First-principles data

RuCoPtNi [Pmmm]
functional: PET-OMat-S (machine-learned potential)
ΔEf: 0.1 eV per atom

CuGeSb2Te5 [P3m1, no. 156]
functional: DFT-r2SCAN
remark: doubtful: it includes the strain energy of another functional's geometry
ΔEf: 0.0 eV per atom

WNbO4 [P-421m]
functional: DFT-PBE
ΔEf: -2.2 eV per atom

NbReS2Se2 [P-6m2, no. 187]
functional: PBE+D3(BJ)
ΔEf: -0.6 eV per atom

In3Ga3AlAs7 [R3m, no. 160]
functional: r2SCAN+D3(BJ)
remark: doubtful: it includes the strain energy of another functional's geometry
ΔEf: -0.4 eV per atom

alpha-SnO [P4/nmm], started as P4/nmm
functional: r2SCAN+rVV10
ΔEf: -1.5 eV per atom
experiment: formation enthalpy = -280.7 kJ/mol, or -1.455 eV/atom (298 K)

PtPdSe4 [P2/m]
functional: rev-vdW-DF2
ΔEf: -0.3 eV per atom

Sb2Ga2PAs3 [Cm, no. 8]
functional: DFT-PBEsol
ΔEf: -0.1 eV per atom